MS2 gives K2TiH6 (P-62m) a hole mass (harmonic mean over directions) of 2.799 m_e. LAK gives NaInS2 (R3m) a calculated smallest direct gap of 2.955 eV.